Computed values

## V6WPt in I4/mmm
HSE results
bulk modulus: 248 GPa

## Bi3InS6 in R3m
HSE06+D3(BJ) results
bulk modulus: 44 GPa

## HfZrCu2 in P4mm
PET-OMAD-S (machine-learned potential) results
bulk modulus: 120 GPa

## ZnHg6Te7 in R3m
GGA-PBEsol results
bulk modulus: 43 GPa

## ordered CaHf0.5Zr0.5O3 in C2/m
MACE-MPA-0 (machine-learned potential) results
bulk modulus: 133 GPa

## MgAg2Sn in P4/mmm
GGA-PBEsol results
bulk modulus: 80 GPa

## Li3SbSe3S in Cm
GGA-PBEsol results
bulk modulus: 27 GPa

## Pb2CdSnSe4 in P2/m
MACE-MPA-0 (machine-learned potential) results
bulk modulus: 46 GPa

## B19 MoRh
GGA-PBEsol results
bulk modulus: 297 GPa

## CaZn3Bi2N6 in P1
GGA-PBEsol results
bulk modulus: 116 GPa

## Y2NiZnC in P4/mmm
HSE results
bulk modulus: 101 GPa

## LaTa2Ru3 in P4/mmm
PET-OMAD-S (machine-learned potential) results
bulk modulus: 170 GPa

## Hf2Zr2CN3 in Cmmm
MACE-MPA-0 (machine-learned potential) results
bulk modulus: 265 GPa

## Te2As2Se in R-3m
MACE-MPA-0+D3(BJ) (machine-learned potential) results
bulk modulus: 30 GPa

## BaCaZnP2 in Cmc21
PET-OMat-S (machine-learned potential) results
bulk modulus: 48 GPa

## YZr2N3 in P-3m1
PET-OMat-S (machine-learned potential) results
bulk modulus: 204 GPa

## Cu2TlAlSe2S2 in P1
GGA-PBEsol results
bulk modulus: 70 GPa

## TiAgAl5 in P4/mmm
GGA-PBEsol results
bulk modulus: 98 GPa

## Cu2ZrCl6 in R3
rVV10 results
bulk modulus: 20 GPa

## La2PtCuZn4 in Amm2
PET-MAD-S 1.6 (machine-learned potential) results
bulk modulus: 76 GPa

## RuAl7 in P4/mmm
PET-OMAD-S (machine-learned potential) results
bulk modulus: 103 GPa

## SnPbGe10 in Cm
MACE-MPA-0 (machine-learned potential) results
bulk modulus: 60 GPa

## CuAgGa2S2Se2 in P1
GGA-PBEsol results
bulk modulus: 72 GPa

## Fr2CuAgS4 in Amm2
HISS results
bulk modulus: 17 GPa

## In3AlP2Sb2 in Pm
GGA-PBEsol results
bulk modulus: 56 GPa

## Mg2Pd3Sn2 in R3m
PET-OMAD-S (machine-learned potential) results
bulk modulus: 97 GPa

## CaHfNbIr2 in I-4m2
PET-OMat-S (machine-learned potential) results
bulk modulus: 131 GPa

## ZnBe4S2Se3 in Imm2
PET-MAD-S 1.6 (machine-learned potential) results
bulk modulus: 80 GPa

## ordered Mg0.8Zn0.2O in I4/m
rigid-ion Morse (force field) results
bulk modulus: 172 GPa

## BaCdO2 in P3121
MACE-MPA-0 (machine-learned potential) results
bulk modulus: 67 GPa

## MgYScAl in F-43m
HSE results
bulk modulus: 62 GPa

## Ba3Sc2Cu2O5Se2 in I4/mmm
SevenNet-0 (machine-learned potential) results
remark: doubtful: the cell is unstable against strain in DFT
bulk modulus: 72 GPa